DFT results

r²SCAN+U gives NiMn$_4$O$_8$ (C2/m) (at a temperature of 300 K) a lattice thermal conductivity within one 100 nm grain (a) of 3.8 W/(m K), a lattice thermal conductivity within one 100 nm grain (b) of 16 W/(m K) and a lattice thermal conductivity within one 100 nm grain (c) of 5.4 W/(m K). r²SCAN+rVV10 predicts that Sc2S3-type Lu$_2$Se$_3$ (at a temperature of 600 K) has a lattice thermal conductivity within one 100 nm grain (a) of 1.1 W/(m K), a lattice thermal conductivity within one 100 nm grain (b) of 1.1 W/(m K) and a lattice thermal conductivity within one 100 nm grain (c) of 1.1 W/(m K). r²SCAN+U predicts that VO$_2$ (C2/c) (at a temperature of 300 K) has a lattice thermal conductivity within one 100 nm grain (a) of 11 W/(m K), a lattice thermal conductivity within one 100 nm grain (b) of 7.8 W/(m K) and a lattice thermal conductivity within one 100 nm grain (c) of 10 W/(m K). DFT (r2SCAN) predicts that Ba$_3$Si$_2$B$_6$O$_{16}$ (P$\bar{1}$) (at a temperature of 300 K) has a lattice thermal conductivity within one 100 nm grain (a) of 3.7 W/(m K), a lattice thermal conductivity within one 100 nm grain (b) of 1.5 W/(m K) and a lattice thermal conductivity within one 100 nm grain (c) of 3.1 W/(m K). DFT (r2SCAN) predicts that La$_2$ZnTiO$_6$ (P2$_1$/c) (at a temperature of 300 K) has a lattice thermal conductivity within one 100 nm grain (a) of 2.5 W/(m K), a lattice thermal conductivity within one 100 nm grain (b) of 2.0 W/(m K) and a lattice thermal conductivity within one 100 nm grain (c) of 2.5 W/(m K). r²SCAN+rVV10 predicts that RbNaS (P4/nmm) (at 300 K) has a lattice thermal conductivity within one 100 nm grain (a) of 1.7 W/(m K), a lattice thermal conductivity within one 100 nm grain (b) of 1.7 W/(m K) and a lattice thermal conductivity within one 100 nm grain (c) of 1.1 W/(m K). r²SCAN+U predicts that Ca$_2$VO$_3$ (P$\bar{3}$m1) (at a temperature of 600 K) has a lattice thermal conductivity within one 100 nm grain (a) of 9.4 W/(m K), a lattice thermal conductivity within one 100 nm grain (b) of 9.4 W/(m K) and a lattice thermal conductivity within one 100 nm grain (c) of 7.1 W/(m K). r²SCAN+U gives Cr$_3$BO$_6$ (Pnma) (at a temperature of 300 K) a lattice thermal conductivity within one 100 nm grain (a) of 14 W/(m K), a lattice thermal conductivity within one 100 nm grain (b) of 15 W/(m K) and a lattice thermal conductivity within one 100 nm grain (c) of 16 W/(m K). r²SCAN+rVV10 gives Ba$_2$YSe$_3$ (C2/m) (at a temperature of 300 K) (remark: metallic, and in good metals electrons carry most of the heat; the lattice part leaves out scattering by electrons, so may be too high) a lattice thermal conductivity within one 100 nm grain (a) of 3.8 W/(m K), a lattice thermal conductivity within one 100 nm grain (b) of 3.4 W/(m K) and a lattice thermal conductivity within one 100 nm grain (c) of 3.6 W/(m K). DFT (r2SCAN) predicts that LaCu$_2$O$_4$ (C2/c) (at a temperature of 600 K) has a lattice thermal conductivity within one 100 nm grain (a) of 4.0 W/(m K), a lattice thermal conductivity within one 100 nm grain (b) of 4.7 W/(m K) and a lattice thermal conductivity within one 100 nm grain (c) of 4.0 W/(m K). DFT (r2SCAN) predicts that KY2CuS4 (Cmcm) (at 600 K) has a lattice thermal conductivity within one 100 nm grain (a) of 1.8 W/(m K), a lattice thermal conductivity within one 100 nm grain (b) of 0.89 W/(m K) and a lattice thermal conductivity within one 100 nm grain (c) of 1.1 W/(m K). DFT (r2SCAN) predicts that SrCu$_2$(TeO$_3$)$_2$Cl$_2$ (P2$_1$) (at a temperature of 300 K) has a lattice thermal conductivity within one 100 nm grain (a) of 1.2 W/(m K), a lattice thermal conductivity within one 100 nm grain (b) of 1.1 W/(m K) and a lattice thermal conductivity within one 100 nm grain (c) of 1.2 W/(m K). DFT (r2SCAN) predicts that Lu3RuO7 (Amm2) (at 600 K) has a lattice thermal conductivity within one 100 nm grain (a) of 2.2 W/(m K), a lattice thermal conductivity within one 100 nm grain (b) of 1.5 W/(m K) and a lattice thermal conductivity within one 100 nm grain (c) of 1.3 W/(m K). r²SCAN+U predicts that Mg$_2$NiF$_6$ (P4$_2$/mnm) (at a temperature of 600 K) has a lattice thermal conductivity within one 100 nm grain (a) of 5.2 W/(m K), a lattice thermal conductivity within one 100 nm grain (b) of 5.2 W/(m K) and a lattice thermal conductivity within one 100 nm grain (c) of 6.9 W/(m K). DFT (r2SCAN) predicts that Ba3PdSn2O9 (P-3m1) (at 300 K) has a lattice thermal conductivity within one 100 nm grain (a) of 2.6 W/(m K), a lattice thermal conductivity within one 100 nm grain (b) of 2.6 W/(m K) and a lattice thermal conductivity within one 100 nm grain (c) of 2.0 W/(m K). r²SCAN+rVV10 gives NbS$_2$Cl$_2$ (C2/m) (at a temperature of 600 K) a lattice thermal conductivity within one 100 nm grain (a) of 2.7 W/(m K), a lattice thermal conductivity within one 100 nm grain (b) of 4.1 W/(m K) and a lattice thermal conductivity within one 100 nm grain (c) of 0.73 W/(m K).